r²SCAN+rVV10 predicts that Cl$_2$/β-Si$_3$N$_4$(0001) with 6.0 NH$_2$ and 6.0 NH per nm² (coverage 0.67 per nm², intact) has a sum of the net atomic Bader charges over the adsorbate of -0.35 e and a ΔE$_{vac}$ on adsorption of 0.76 eV.
rev-vdW-DF2 gives CHCHCHCCCHO adsorbed on Rh(211) a Bader net charge Q$_{ads}$ of -0.85 e, a ΔΦ$_{ads}$ at an area of 1.07 nm² per adsorbate of -0.59 eV and a highest harmonic vibrational frequency of the adsorbate of 3004 1/cm.
r²SCAN+rVV10 predicts that atomic O adsorbed on bare W(110) (coverage 0.88 per nm²) has a sum of the net atomic Bader charges over the adsorbate of -1.17 e, a work function change upon adsorption of -0.02 eV and an absolute net spin population of the adsorbate from Hirshfeld analysis of 0.00 μB.
r²SCAN+rVV10 predicts that adsorbed GeH$_4$ on clean MgO(100) (coverage 0.71 per nm², intact) has a sum of the net atomic Bader charges over the adsorbate of -0.03 e and a ΔE$_{vac}$ on adsorption of -0.03 eV.
r²SCAN+rVV10 gives SiMe3(NEt2) adsorbed on amorphous SiO2 with 2.1 OSiMe3 and 2.1 OH per nm² (coverage 0.69 per nm², intact) (remark: one small patch, and a learned potential made the glass; the surface is metastable, as it has a lower form) a sum of the net atomic Bader charges over the adsorbate of 0.00 e and a ΔE$_{vac}$ on adsorption of 0.12 eV.
r²SCAN+rVV10 gives SiH(NMe2)3 adsorbed on bare Pt(111) (coverage 0.94 per nm², intact) (remark: at best metastable, as a reacted form is lower in r2SCAN+rVV10) a sum of the net atomic Bader charges over the adsorbate of 0.46 e and a work function change upon adsorption of -1.84 eV.
r²SCAN+rVV10 gives TaCl5 adsorbed on bare amorphous InGaZnO4 (coverage 0.86 per nm², intact) (remark: partly dissociated, with a bond stretched by over 18%; one small patch, and a learned potential made the glass; a bond of the surface opens) a sum of the net atomic Bader charges over the adsorbate of -0.11 e and a ΔE$_{vac}$ on adsorption of 0.19 eV.
rev-vdW-DF2 gives cyclo[C(C(CH)(CH$_2$))CH(O)CHC(C)CHCH]* on Ru(0001) a Bader net charge Q$_{ads}$ of -1.70 e, a ΔΦ$_{ads}$ at an area of 1.59 nm² per adsorbate of -0.62 eV and a highest harmonic vibrational frequency of the adsorbate of 3089 1/cm.
r²SCAN+rVV10 gives Si(100)-(2×1) with one H on each dimer atom and adsorbed HfI$_4$ (coverage 0.85 per nm², intact) a sum of the net atomic Bader charges over the adsorbate of 0.02 e and a ΔE$_{vac}$ on adsorption of 0.05 eV.
rev-vdW-DF2 predicts that Ni(tmeda)Cl adsorbed on Ni/Si-terminated NiSi(111) (tmeda: tetramethylethylenediamine) has a Bader net charge Q$_{ads}$ of -0.67 e, a ΔΦ$_{ads}$ at an area of 1.54 nm² per adsorbate of -1.45 eV and a highest harmonic vibrational frequency of the adsorbate of 3069 1/cm.
rev-vdW-DF2 predicts that Si-terminated IrSi(011) slab (axes b < a < c) carrying adsorbed SiICH$_2$CHCH$_2$ has a Bader net charge Q$_{ads}$ of 0.03 e, a ΔΦ$_{ads}$ at an area of 1.57 nm² per adsorbate of -0.41 eV and a highest harmonic vibrational frequency of the adsorbate of 2998 1/cm.
r²SCAN+rVV10 predicts that N-(trimethylsilyl)dimethylamine on clean Ti(0001) (coverage 0.84 per nm², intact) (remark: the slab's magnetism is unchecked; the slab's magnetism is probably much exaggerated; at best metastable, as a reacted form is lower in r2SCAN+rVV10; some Bader basins are ill defined) has a sum of the net atomic Bader charges over the adsorbate of -0.22 e.
r²SCAN+rVV10 gives ZnEt2 adsorbed on a free monolayer of MoS2 (coverage 0.72 per nm², intact) a sum of the net atomic Bader charges over the adsorbate of 0.00 e and a ΔE$_{vac}$ on adsorption of -0.05 eV.
r²SCAN+rVV10 gives CO on fluorinated r-SnO$_2$(110) with terminal and bridging F densities of 4.7 and 4.7 nm⁻² (coverage 0.78 per nm², intact) a sum of the net atomic Bader charges over the adsorbate of 0.03 e and a ΔE$_{vac}$ on adsorption of -0.10 eV.
rev-vdW-DF2 predicts that CH3CH(CH3)NCH adsorbed on Ni(111) has a Bader net charge Q$_{ads}$ of -0.40 e, a ΔΦ$_{ads}$ at an area of 0.85 nm² per adsorbate of -1.09 eV and a highest harmonic vibrational frequency of the adsorbate of 3019 1/cm.
r²SCAN+rVV10 predicts that NMe3 adsorbed on amorphous Al2O3 with 7.2 OH per nm² (coverage 0.90 per nm², intact) (remark: one small patch, and a learned potential made the glass; the surface is metastable, as it has a lower form) has a sum of the net atomic Bader charges over the adsorbate of 0.02 e and a ΔE$_{vac}$ on adsorption of -0.57 eV.